Calculated properties

Formula; System; Method; Remark; Result
the aqueous oxidation of the Ge-Si bond of GeH(SiH3)2-SiH3 (a cluster model of SiGe) by peracetic acid with HF; 3 further explicit waters, etchant at 1 mol/L, its parts already together, one-step oxidation; r2SCAN-D4/SMD//B3LYP-D4; "this method missed its lab check; ωB97M-V's barriers for Ge and SiGe are far above those from measured etch rates"; "Gibbs energy barrier at 25 °C (largest rise from the reactants or any minimum reached first) 79.2 kJ/mol; log10 of the Eyring rate per bond in s⁻¹ (25 °C, 1 mol/L of preassociated etchant) -1.1"
HF2⁻-mediated Si–O bond scission in the SiO2 model cluster SiF3-OSiH3 in water; explicit solvation by 2 further H2O, 1 mol dm⁻³ etchant, associative mechanism as an alternative to the lowest route found; DLPNO-CCSD(T)/CBS//B3LYP-D4 plus ωB97M-V/SMD solvation; "this method missed its lab check; rough, as a constrained structure stands in for a saddle"; Gibbs energy barrier at 25 °C (largest rise from the reactants or any minimum reached first) 38.2 kJ/mol
wet-chemical Si-H bond oxidation by aqueous H2O2 in a Si(SiH3)3-H cluster representing silicon; oxidation by a one-step mechanism, 1 mol dm⁻³ etchant, 3 explicit water molecules added; ωB97M-V/C-PCM//B3LYP-D4; this method missed its lab check; "Gibbs energy barrier at 25 °C (largest rise from the reactants or any minimum reached first) 151.1 kJ/mol; log10 of the Eyring rate per bond in s⁻¹ (25 °C, 1 mol/L of etchant) -13.7"
the aqueous oxidation of the Ge-Si bond of GeH3-SiH3 (a cluster model of SiGe) by ClO⁻; 3 further explicit waters, etchant at 1 mol/L, one-step oxidation; ωB97M-V/C-PCM//B3LYP-D4; "this method missed its lab check; only the oxidant's O transfer was searched, and its Cl transfer may be much faster; ωB97M-V's barriers for Ge and SiGe are far above those from measured etch rates"; "Gibbs energy barrier at 25 °C (largest rise from the reactants or any minimum reached first) 58.8 kJ/mol; log10 of the Eyring rate per bond in s⁻¹ (25 °C, 1 mol/L of etchant) 2.5"
Si-O bond-breaking step in wet etching of low-k SiCOH (modeled by the Si(CH3)(OH)2-OSiH3 cluster) by HF in water; no extra explicit waters, [etchant] = 1 mol/L, by an associative mechanism; DLPNO-CCSD(T)/CBS//B3LYP-D4 plus ωB97M-V/SMD solvation; this method missed its lab check; "Gibbs energy barrier at 25 °C (largest rise from the reactants or any minimum reached first) 108.1 kJ/mol; log10 of the Eyring rate per bond in s⁻¹ (25 °C, 1 mol/L of etchant) -6.1"
aqueous cleavage of the Si-H bond of Si(OH)-H on an edge of a ten-atom cage cut from silicon and capped with H, as on a (100) face (a cluster model of silicon) by water (helped by NH3); explicit solvation by 3 further H2O, 1 mol dm⁻³ etchant, by an associative mechanism; PBE0-D3(BJ)/SMD//B3LYP-D4; "this method missed its lab check; rough, as its top isn't a saddle"; "Gibbs energy barrier at 25 °C (largest rise from the reactants or any minimum reached first) 71.3 kJ/mol; log10 of the Eyring rate per bond in s⁻¹ (25 °C, 1 mol/L of etchant) 0.3"
Si-O bond cleavage in Si(OH)3-OH by HF2⁻ in aqueous solution; explicit solvation by 2 further H2O, 1 mol dm⁻³ etchant, by an associative mechanism; LC-ωPBE-D3(BJ)/SMD//B3LYP-D4; this method missed its lab check; "Gibbs energy barrier at 25 °C (largest rise from the reactants or any minimum reached first) 48.4 kJ/mol; log10 of the Eyring rate per bond in s⁻¹ (25 °C, 1 mol/L of etchant) 4.3"
aqueous cleavage of the Ge-H bond of GeH3-H by F⁻ with NH4⁺; direct mechanism with no adduct intermediate, 3 additional explicit waters, preformed etchant complex at 1 mol/L; ωB97M-V/SMD//B3LYP-D4; "this method missed its lab check; ωB97M-V's barriers for Ge and SiGe are far above those from measured etch rates"; "Gibbs energy barrier at 25 °C (largest rise from the reactants or any minimum reached first) 148.7 kJ/mol; log10 of the Eyring rate per bond in s⁻¹ (25 °C, 1 mol/L of preassociated etchant) -13.3"
cleavage by aqueous HF of the Hf–N bond in a Hf(OH)3-NHHf(OH)3 cluster modeling the oxidized surface of hafnium nitride; 3 additional explicit H₂O, etchant at 1 mol L⁻¹, path starting with binding of the new group at the metal center; LC-ωPBE-D3(BJ)/SMD//B3LYP-D4; "this method missed its lab check; the metal has fewer neighbors than in many solids, so may react far more easily than its film; the metal may hold too few waters; ωB97M-V's barriers on metals are below measured ones; forms with a further bridge, which can be much lower, were left out"; "Gibbs energy barrier at 25 °C (largest rise from the reactants or any minimum reached first) 68.0 kJ/mol; log10 of the Eyring rate per bond in s⁻¹ (25 °C, 1 mol/L of etchant) 0.9"
aqueous cleavage of the Ga-O bond of Ga(OH)2(H2O)-OSn(OH)3 (a cluster model of an oxide of In, Ga, Zn or Sn, such as IGZO or ITO) by H2O2 (keeping its O-O bond); plus 3 explicit H2O, etchant conc. 1 M, proceeding directly with no adduct on a path other than the lowest found; ωB97M-V/C-PCM//B3LYP-D4; "this method missed its lab check; the metal has fewer neighbors than in many solids, so may react far more easily than its film; the metal may hold too few waters; ωB97M-V's barriers on metals are below measured ones; forms with a further bridge, which can be much lower, were left out"; Gibbs energy barrier at 25 °C (largest rise from the reactants or any minimum reached first) 60.0 kJ/mol
aqueous-phase rupture of the Ge–O linkage in GeF3-OSiH3, a cluster mimicking the oxide on SiGe, by HF in the presence of H3O⁺; microsolvated by 3 additional H2O, c(preassociated etchant) = 1 mol/L, associative path; ωB97M-V/C-PCM//B3LYP-D4; "this method missed its lab check; the vibrations don't confirm a saddle"; "Gibbs energy barrier at 25 °C (largest rise from the reactants or any minimum reached first) 44.4 kJ/mol; log10 of the Eyring rate per bond in s⁻¹ (25 °C, 1 mol/L of preassociated etchant) 5.0"
oxidation of the Si–Ge bond in SiGe (modeled by the cluster Si(OH)3-GeH3) by H2O2 combined with HF in aqueous solution; 3 additional explicit water molecules, 1 M preassociated etchant, stepwise oxidation; r2SCAN-D4/SMD//B3LYP-D4; "this method missed its lab check; ωB97M-V's barriers for Ge and SiGe are far above those from measured etch rates"; "Gibbs energy barrier at 25 °C (largest rise from the reactants or any minimum reached first) 53.7 kJ/mol; log10 of the Eyring rate per bond in s⁻¹ (25 °C, 1 mol/L of preassociated etchant) 3.4"